Simulation summary

gaseous CH2CHO, name: vinoxy radical by r2SCAN-D4//ωB97X-D3(BJ) (remark: not checked against measurements) => vertical ionization energy 10.04 eV, adiabatic ionization energy (the cation is rearranged) 9.28 eV, vertical electron affinity 1.52 eV, anion vertical detachment energy 1.80 eV
gaseous Si(OH)3(OMe), name: trihydroxy(methoxy)silane by ωB97M-V//ωB97X-D3(BJ) (remark: not checked against measurements) => vertical ionization energy 10.91 eV, adiabatic ionization energy 9.91 eV
gaseous InO(OH), name: hydroxooxoindium by PBE0-D3(BJ)//ωB97X-D3(BJ) (remark: not checked against measurements) => vertical ionization energy 9.30 eV, adiabatic ionization energy 9.09 eV, vertical electron affinity 0.79 eV, adiabatic electron affinity 1.61 eV, anion vertical detachment energy 2.66 eV
gaseous AlHMeCl, name: chlorohydrido(methyl)aluminium by ωB97M-V//ωB97X-D3(BJ) => vertical ionization energy 10.61 eV, adiabatic ionization energy 9.85 eV
gaseous WF4Cl2, name: dichlorotetrafluorotungsten by PBE0-D3(BJ)//ωB97X-D3(BJ) (remark: not checked against measurements) => vertical ionization energy 12.36 eV, adiabatic ionization energy 11.07 eV, vertical electron affinity 3.32 eV, adiabatic electron affinity 3.55 eV, anion vertical detachment energy 3.94 eV
gaseous CF2ICF2I, name: tetrafluoro-1,2-diiodoethane by r2SCAN-D4//ωB97X-D3(BJ) (remark: this method's mean absolute error is over its lab check's limit) => vertical ionization energy 9.40 eV
gaseous MoH2Cl4, name: tetrachlorodihydridomolybdenum by r2SCAN-D4//ωB97X-D3(BJ) (remark: not checked against measurements; the neutral has a lower form) => vertical ionization energy 9.80 eV, adiabatic ionization energy (the cation is in loosely held pieces) 7.15 eV, vertical electron affinity 3.16 eV, adiabatic electron affinity (the anion is rearranged) 3.62 eV
gaseous C2HF3, name: trifluoroethylene by B2GP-PLYP-D3(BJ)//ωB97X-D3(BJ) => vertical ionization energy 10.44 eV, adiabatic ionization energy 9.91 eV
gaseous Cu(nacnac)(PH3), name: (N,N'-dimethyl-2,4-pentanediiminato)(phosphine)copper by B2GP-PLYP-D3(BJ)//ωB97X-D3(BJ) (remark: not checked against measurements; spin-contaminated) => vertical ionization energy 6.59 eV, adiabatic ionization energy 6.48 eV
gaseous TiCl2(OMe)2, name: dichlorodimethoxotitanium by B2GP-PLYP-D3(BJ)//ωB97X-D3(BJ) (remark: not checked against measurements) => vertical ionization energy 10.79 eV, adiabatic ionization energy 10.01 eV, vertical electron affinity 0.59 eV, adiabatic electron affinity 1.42 eV, anion vertical detachment energy 2.03 eV
gaseous Ti(OMe)4(OH2), name: aquatetramethoxotitanium by B2GP-PLYP-D3(BJ)//ωB97X-D3(BJ) (remark: not checked against measurements) => vertical ionization energy 9.44 eV, adiabatic ionization energy 8.36 eV, adiabatic electron affinity (the anion is in loosely held pieces) 0.37 eV, anion vertical detachment energy (the anion is in loosely held pieces) 1.38 eV
gaseous NBr, name: nitrogen monobromide by PBE0-D3(BJ)//ωB97X-D3(BJ) (remark: not checked against measurements) => vertical ionization energy 10.78 eV, adiabatic ionization energy 10.61 eV, vertical electron affinity 0.67 eV, adiabatic electron affinity (the anion is in loosely held pieces) 1.09 eV, anion vertical detachment energy (the anion is in loosely held pieces) 3.27 eV
gaseous AlF3(OMe2), name: (dimethyl ether)trifluoroaluminium by ωB97M-V//ωB97X-D3(BJ) (remark: not checked against measurements) => vertical ionization energy 12.42 eV, adiabatic ionization energy (the cation is in loosely held pieces) 10.94 eV
gaseous Mn(MeCp)(CO), name: carbonyl(methylcyclopentadienyl)manganese by ωB97M-V//ωB97X-D3(BJ) (remark: not checked against measurements) => vertical ionization energy 6.46 eV
gaseous Y(MeCp)3, name: tris(methylcyclopentadienyl)yttrium by ωB97M-V//ωB97X-D3(BJ) (remark: not checked against measurements) => vertical ionization energy 7.10 eV, adiabatic ionization energy 6.94 eV
gaseous BH2(NHtBu), name: (tert-butylamino)borane by B2GP-PLYP-D3(BJ)//ωB97X-D3(BJ) => vertical ionization energy 9.88 eV
gaseous AsCl2(NCO), name: dichloro(isocyanato)arsine by ωB97M-V//ωB97X-D3(BJ) (remark: not checked against measurements) => vertical ionization energy 11.02 eV, adiabatic ionization energy 10.24 eV, vertical electron affinity 0.03 eV, adiabatic electron affinity 1.86 eV, anion vertical detachment energy 3.85 eV
gaseous Pd(CO), name: carbonylpalladium by B2GP-PLYP-D3(BJ)//ωB97X-D3(BJ) (remark: not checked against measurements) => vertical ionization energy 8.77 eV, adiabatic ionization energy 8.69 eV, vertical electron affinity 0.47 eV, adiabatic electron affinity 0.53 eV, anion vertical detachment energy 0.51 eV
gaseous AlF2I, name: difluoroiodoaluminium by ωB97M-V//ωB97X-D3(BJ) => vertical ionization energy 10.52 eV, adiabatic ionization energy 10.12 eV
gaseous GeF3(NH2), name: aminotrifluorogermane by ωB97M-V//ωB97X-D3(BJ) (remark: not checked against measurements) => vertical ionization energy 11.74 eV, adiabatic ionization energy 10.78 eV, adiabatic electron affinity 0.78 eV, anion vertical detachment energy 3.15 eV
gaseous TiCpCl3, name: trichloro(cyclopentadienyl)titanium by r2SCAN-D4//ωB97X-D3(BJ) (remark: not checked against measurements) => vertical ionization energy 9.32 eV, adiabatic ionization energy 9.04 eV, vertical electron affinity 1.38 eV, adiabatic electron affinity 1.89 eV, anion vertical detachment energy 2.13 eV
gaseous AlBr3(thf), name: tribromo(tetrahydrofuran)aluminium by ωB97M-V//ωB97X-D3(BJ) (remark: not checked against measurements) => vertical ionization energy 9.88 eV, adiabatic ionization energy 9.18 eV, adiabatic electron affinity (the anion is in loosely held pieces) 0.15 eV, anion vertical detachment energy (the anion is in loosely held pieces) 2.78 eV
gaseous InMe(CF3), name: methyl(trifluoromethyl)indium by B2GP-PLYP-D3(BJ)//ωB97X-D3(BJ) (remark: not checked against measurements) => vertical ionization energy 7.85 eV, adiabatic ionization energy 6.76 eV, vertical electron affinity 1.56 eV, adiabatic electron affinity 2.08 eV, anion vertical detachment energy 2.41 eV
gaseous B(SiH3)Cl2, name: dichloro(silyl)borane by B2GP-PLYP-D3(BJ)//ωB97X-D3(BJ) (remark: not checked against measurements) => vertical ionization energy 10.53 eV, adiabatic ionization energy 9.62 eV, vertical electron affinity 0.33 eV, adiabatic electron affinity 0.73 eV, anion vertical detachment energy 1.22 eV